- SrCa2Au6 [Immm, no. 71]: DFT (r2SCAN) resistivity times mean free path along worst axis 24.9 ×10⁻¹⁶ Ω m²
- Y2Pt3Zn5 [Cmc2_1, no. 36]: DFT (r2SCAN) resistivity times mean free path along worst axis 53.9 ×10⁻¹⁶ Ω m²
- Zr4Ti2Ga3N3 [C2/c, no. 15]: DFT (r2SCAN) resistivity times mean free path along worst axis 26.3 ×10⁻¹⁶ Ω m²
- ScMgAl [P6_3/mmc, no. 194]: DFT (r2SCAN) resistivity times mean free path along worst axis 16.8 ×10⁻¹⁶ Ω m²
- Sr2Pd4ZnGa3 [P-4m2, no. 115]: DFT (r2SCAN) resistivity times mean free path along worst axis 25.1 ×10⁻¹⁶ Ω m²
- Ca3Ag2Al [P4/mmm, no. 123]: DFT (r2SCAN) resistivity times mean free path along worst axis 19.4 ×10⁻¹⁶ Ω m²
- La3AlSn [C2/m, no. 12]: DFT (r2SCAN) resistivity times mean free path along worst axis 79.7 ×10⁻¹⁶ Ω m², spin polarisation of current 39 %
- FeCo2Pt8 [C2/m, no. 12]: DFT (r2SCAN) resistivity times mean free path along worst axis 17.2 ×10⁻¹⁶ Ω m², spin polarisation of current 24 %
- Mg14CuSn [P-6m2]: DFT (r2SCAN) resistivity times mean free path along worst axis 15.3 ×10⁻¹⁶ Ω m²
- NbPtZn [P6_3/mmc, no. 194]: DFT (r2SCAN) resistivity times mean free path along worst axis 19.5 ×10⁻¹⁶ Ω m²
- CuTa2Te4 [Pm, no. 6]: DFT (r2SCAN) resistivity times mean free path along worst axis 67.1 ×10⁻¹⁶ Ω m²
- Ti3NbRh4 [Pmma, no. 51]: DFT (r2SCAN) resistivity times mean free path along worst axis 13.5 ×10⁻¹⁶ Ω m²
- Pd6InAl [P4/mmm, no. 123]: DFT (r2SCAN) resistivity times mean free path along worst axis 10.6 ×10⁻¹⁶ Ω m²
- Hf2BN [Cmcm, no. 63]: DFT (r2SCAN) resistivity times mean free path along worst axis 21.2 ×10⁻¹⁶ Ω m²
- TaRhIrPt [Pmmm, no. 47]: DFT (r2SCAN) resistivity times mean free path along worst axis 12.2 ×10⁻¹⁶ Ω m²
- NiCu3Al2 [Cmmm, no. 65]: DFT (r2SCAN) resistivity times mean free path along worst axis 8.33 ×10⁻¹⁶ Ω m²